DFT results

Task: estimate the MS-PBEl result for tetragonal Fe2Sr2CaBa3O12 in P-4, no. 81 (remark: doubtful: it includes the strain energy of another functional's geometry).
Answer: formation energy referenced to the I4/m phases of Ba2SrFeO6 and Ca2SrFeO6 22.27 meV/atom